{"compound": "monoclinic (P21/c) Hf0.5Zr0.5O2 with Ca on 6.25% of the cation sites and compensating vacancies on 3.12% of the O sites", "system": "clamped to the polar phase's (001) plane at 0% biaxial strain, in its own lowest orientation, one quasi-random Hf15Zr15Ca2O62 cell", "method": "HSE06 on r2SCAN+rVV10 geometries", "remark": "not checked against measurements", "E_HOMO − E_HOMO(polar Pca2_1 film), anion-aligned [eV]": -0.07, "conduction band minimum relative to that of the polar Pca21 film (aligned at the anions) [eV]": 0.17}